First-principles data

Formula & Space group & Theory & Shear elastic modulus [GPa] & Young's modulus [GPa] \\
\hline
gamma-Nb$_4$N$_3$ & I4/mmm & DFT-PBEsol & 154 & 395 \\
BaMg$_2$P$_2$O$_8$ & R$\bar{3}$ & DFT (r2SCAN) & 56 & 135 \\
TiLi$_2$N$_2$ & P$\bar{3}$m1 & DFT (r2SCAN) & 127 & 291 \\
Co$_9$Si$_4$B$_2$ & I$\bar{4}$2m & DFT (r2SCAN) & 121 & 311 \\
Fe$_3$ScB$_2$ & P6/mmm & DFT (r2SCAN) & 94 & 243 \\
CrMgBaF$_7$ & P2$_1$/c & r2SCAN+U & 34 & 87 \\
AlNb$_3$C$_2$ & P6$_3$/mmc & DFT (r2SCAN) & 148.5 & 362 \\
chalcopyrite AlLiTe$_2$ & - & DFT (r2SCAN) & 15 & 38 \\
Pb$_2$O$_3$ & P2$_1$/c & r2SCAN+rVV10 & 39 & 101 \\
Cu$_3$BS$_4$ & I$\bar{4}$2m & DFT (r2SCAN) & 39 & 104 \\
LiCaN & Pnma & r2SCAN+rVV10 & 44 & 110 \\
Pd$_{21}$Mn$_{11}$ & P4/mmm & DFT (r2SCAN) & 61 & 161 \\
BaSiTeO$_6$ & P312 & DFT (r2SCAN) & 56 & 145 \\
ScV2O4 & I41/amd & r2SCAN+U & 51 & 140 \\
C15 Co$_2$Zr & - & DFT (r2SCAN) & 76 & 199 \\
W$_2$Si & Fddd & DFT-PBEsol & 156 & 398 \\